Calculated properties

otherwise uncovered germanium (001) surface with 2×1 periodicity, reaction Cl* + H* → HCl(g) (recombinative desorption) at facing atoms of two dimer rows (Ge-Cl and Ge-H), 2.56 nm² surface cell by r2SCAN+rVV10 (remark: this method missed its lab check on barriers) => energy barrier 1.38 eV, energy barrier of the reverse surface reaction, from adsorbed products 0.10 eV, energetic span δE, max(E_j − E_i) with state j after state i, desorption included 1.64 eV
amorphous SiO2 with a surface concentration of 1.4 free –OH sites/nm², etch step (*O)3Si(OH) + HCl(g) → (*O)2SiCl(OH) + *OH (HCl breaking the Si-O back bond), initial d(Si-O) = 1.62, 1.63, 1.65, 1.66 Å at the reacting Si, 1.66 Å bond broken, cell area 1.45 nm² by HSE06-D3(BJ)//r2SCAN+rVV10 with a ωB97M-V cluster correction (remark: r2SCAN+rVV10 missed its lab check on barriers; one patch of a glass that a learned potential made; one site of one small amorphous model; the surface is metastable, as it has a lower form) => ΔE‡ relative to the adsorbed reactants 0.92 eV, energy of the transition state with respect to the infinitely separated reactants 0.55 eV, reverse barrier height 1.94 eV
(0001)-oriented β-Si3N4 covered by NH2 and NH species at respective areal densities of 6.0 and 6.0 per nm², etch step (*N)2(*NH)SiF + HF(g) → (*N)2SiF2···*NH2 (HF adding across the Si-N back bond (to *NH); biaxially strained by -2%), 1.44 nm² surface cell by HSE06-D3(BJ)//r2SCAN+rVV10 (remark: r2SCAN+rVV10 missed its lab check on barriers; a lower path may exist) => ΔE‡ relative to the adsorbed reactants 1.57 eV
H-terminated Si(100)-(2×1) (one H per dimer atom), etch step (*Si)2(*SiH)Si• + CH2F2(g) → (*Si)2(*SiH)SiF + CH2F(g) (the dangling bond taking F from CH2F2), 1.18 nm² surface cell by HSE06-D3(BJ)//r2SCAN+rVV10 (remark: this method missed its lab check on barriers; semilocal DFT tends to lower or remove radicals' barriers) => ΔE‡ relative to the adsorbed reactants 1.24 eV, energy of the transition state with respect to the infinitely separated reactants 1.06 eV, backward activation energy E_a,b (adsorbed products as reference) 1.72 eV, maximum energy increase from any state to any later state along the reaction path, counting desorption 1.24 eV